r2SCAN predicts that the Pt_Al defect in aluminum antimonide (AlSb) (substitution level 1/27) (remark: doubtful: the moment doesn't fit the electron count, so bands are partly filled on this k-mesh) has a total magnetization of the cell of 1.25 μ_B and a largest local spin magnetic moment μ_spin of 0.273 μ_B.
r2SCAN0 predicts that the Cu_Ti defect in ilmenite-type magnesium metatitanate (substitution level 1/14) has a total magnetization of the cell of 1 μ_B.
r2SCAN predicts that the neutral V_Cs defect in Cs2TeCl4Br2 (I4/mmm) (calculated in a cell of 36 atoms) (remark: doubtful: the moment doesn't fit the electron count, so bands are partly filled on this k-mesh) has a total magnetization of the cell of 0.750 μ_B and a largest local spin magnetic moment μ_spin of 0.036 μ_B.
HSE06 gives the Si_As defect in K2Ca2PAs (P4mm) (substitution level 1/4) a total magnetization of the cell of 1 μ_B and a largest local spin magnetic moment μ_spin of 0.485 μ_B.
r2SCAN+D3(BJ)-ATM gives the Ge_P defect (next to 1 P) in Ba5P4 (Cmce) (substitution level 1/16) a total magnetization of the cell of 1 μ_B and a largest local spin magnetic moment μ_spin of 0.189 μ_B.
r2SCAN gives the N_O defect (site 1 of 3) in ScMnO3 (P21/c) (substitution level 1/24) (remark: not the ground state) a total magnetization of the cell of 31 μ_B and a largest local spin magnetic moment μ_spin of 3.504 μ_B.
optB86b-vdW gives the Si_P defect in Fr4ZnP2 (R-3m) (substitution level 1/8) a total magnetization of the cell of 1 μ_B and a largest local spin magnetic moment μ_spin of 0.167 μ_B.
r2SCAN+D3(BJ) predicts that the Cl_S defect (next to 2 Pd and 1 Pt) in PtPdS4 (C2/m) (substitution level 1/24) has a total magnetization of the cell of 1 μ_B and a largest local spin magnetic moment μ_spin of 0.187 μ_B.
PBEsol+SOC predicts that P substituting for Se in BaAl2Se2Te2 (Cccm) (1 in 8) (remark: doubtful: the moment doesn't fit the electron count, so bands are partly filled on this k-mesh) has a total magnetization of the cell of 0.867 μ_B, a largest local spin magnetic moment μ_spin of 0.231 μ_B and a largest orbital moment magnitude on any atom of 0.006 μ_B.
HSE06+D3(BJ) gives the neutral Ga_Te defect in In2Ga2S3Te (P3m1) (calculated in a cell of 32 atoms) (remark: doubtful) a total magnetization of the cell of 0.000 μ_B and a largest local spin magnetic moment μ_spin of 0.000 μ_B.
LDA predicts that the Sb_Se defect in Cd2Zn2S3Se (P2) (substitution level 1/4) (remark: doubtful: the moment doesn't fit the electron count, so bands are partly filled on this k-mesh) has a total magnetization of the cell of 0.633 μ_B and a largest local spin magnetic moment μ_spin of 0.299 μ_B.
TASK predicts that the Te_I defect in a sheet of AcFI2 (substitution level 1/18) has a total magnetization of the cell of 1 μ_B and a largest local spin magnetic moment μ_spin of 0.454 μ_B.
rVV10 gives a neutral Cl-on-S antisite in Mn2SCl2 (C2/m) (30-atom cell) (remark: doubtful) a total magnetization of the cell of 0.000 μ_B and a largest local spin magnetic moment μ_spin of 4.279 μ_B.
rSCAN gives the Bi_Hg defect (next to 1 S and 3 Se) in Cd4Hg2S5Se (P3m1) (substitution level 1/6) (remark: doubtful: the moment doesn't fit the electron count, so bands are partly filled on this k-mesh) a total magnetization of the cell of 0.778 μ_B and a largest local spin magnetic moment μ_spin of 0.062 μ_B.
r2SCAN+rVV10 gives Nb substituting for Ge in Cu2ZnGeTe4 (I-4) (1 in 4) a total magnetization of the cell of 0.994 μ_B and a largest local spin magnetic moment μ_spin of 0.944 μ_B.
PBEsol gives the In_Sr defect in tetragonal perovskite strontium hafnate (substitution level 1/8) a total magnetization of the cell of 1 μ_B and a largest local spin magnetic moment μ_spin of 0.282 μ_B.
TASK predicts that the neutral V_H defect (site 1 of 2) in Li3H3N2 (Pm) (calculated in a cell of 32 atoms) has a total magnetization of the cell of 1 μ_B and a largest local spin magnetic moment μ_spin of 0.590 μ_B.
r2SCAN gives a vanadium-for-Bi substitution (next to 3 S) in sulphotsumoite (Bi3Te2S) (substitution level 1/18) (remark: doubtful: the moment doesn't fit the electron count, so bands are partly filled on this k-mesh) a total magnetization of the cell of 2.222 μ_B and a largest local spin magnetic moment μ_spin of 1.998 μ_B.
r2SCAN+D3(BJ) gives the Nb_Mg defect in antifluorite dimagnesium carbide (substitution level 1/32) (remark: doubtful: the moment doesn't fit the electron count, so bands are partly filled on this k-mesh) a total magnetization of the cell of 2.778 μ_B and a largest local spin magnetic moment μ_spin of 0.966 μ_B.
PBEsol gives Li substituting for Cd (3-fold site) in Cd2InSbO6 (R3) (1 in 6) (remark: doubtful: the moment doesn't fit the electron count, so bands are partly filled on this k-mesh) a total magnetization of the cell of 0.734 μ_B and a largest local spin magnetic moment μ_spin of 0.090 μ_B.
r2SCAN gives the neutral Ni_Mn defect in Ac2MnNiO6 (C2/m) (calculated in a cell of 40 atoms) a total magnetization of the cell of 17 μ_B and a largest local spin magnetic moment μ_spin of 2.794 μ_B.
PBEsol gives the Sc_Nb defect in palmierite-type Ba3Nb2O8 (R-3m) (substitution level 1/4) a total magnetization of the cell of 2 μ_B and a largest local spin magnetic moment μ_spin of 0.467 μ_B.
PBEsol predicts that the Al_C defect (site 1 of 2) in Y2C3N6 (C2/m) (substitution level 1/9) has a total magnetization of the cell of 1 μ_B and a largest local spin magnetic moment μ_spin of 0.385 μ_B.
r2SCAN predicts that Cr substituting for Cu in CuCNS (P63mc) (1 in 8) has a total magnetization of the cell of 5.003 μ_B and a largest local spin magnetic moment μ_spin of 4.080 μ_B.
PBEsol predicts that the neutral V_N defect in Ga2AlBN4 (P-42m) (calculated in a cell of 32 atoms) has a total magnetization of the cell of 1 μ_B and a largest local spin magnetic moment μ_spin of 0.120 μ_B.
mBEEF predicts that the Ce_V defect in tetragonal lanthanum vanadate (substitution level 1/6) (remark: doubtful) has a total magnetization of the cell of 0.994 μ_B.
SOGGA predicts that the neutral V_O defect in lithium manganese(III) oxide (LiMnO2) (Fddd) (calculated in a cell of 32 atoms) has a total magnetization of the cell of 0.000 μ_B and a largest local spin magnetic moment μ_spin of 3.924 μ_B.
PBEsol gives the neutral V_F defect (site 4 of 4) in gallium trifluoride (GaF3) (Cmcm) (calculated in a cell of 24 atoms) a total magnetization of the cell of 0.958 μ_B and a largest local spin magnetic moment μ_spin of 0.135 μ_B.
mBEEF predicts that the neutral As_i defect in CsMg2Zn2As3 (Pmmm) (calculated in a cell of 32 atoms) (remark: doubtful) has a total magnetization of the cell of 0.333 μ_B and a largest local spin magnetic moment μ_spin of 0.062 μ_B.
N12 predicts that the neutral V_In defect (site 3 of 3) in Sc5In3N8 (Pmmm) (calculated in a cell of 32 atoms) (remark: doubtful: the moment doesn't fit the electron count, so bands are partly filled on this k-mesh) has a total magnetization of the cell of 2.79 μ_B and a largest local spin magnetic moment μ_spin of 0.328 μ_B.
LDA predicts that the neutral V_Te defect (next to 2 Mn and 4 Sn) in MnSn4Te5 (I4) (calculated in a cell of 30 atoms) (remark: not the ground state; doubtful: the moment doesn't fit the electron count, so bands are partly filled on this k-mesh) has a total magnetization of the cell of 13.82 μ_B and a largest local spin magnetic moment μ_spin of 4.596 μ_B.
N12 predicts that the P_Se defect in Y2CdSe4 (I41/amd) (substitution level 1/16) (remark: doubtful) has a total magnetization of the cell of 0.311 μ_B and a largest local spin magnetic moment μ_spin of 0.065 μ_B.